Simulation summary

With SevenNet-0 (machine-learned potential), we obtain for AlIn3BP5 (Cm) (remark: doubtful: the cell and its end members may not have kept one structure) an energy of mixing from In4BP5 and Al4BP5 in the Cm structure of -1.193 meV/atom.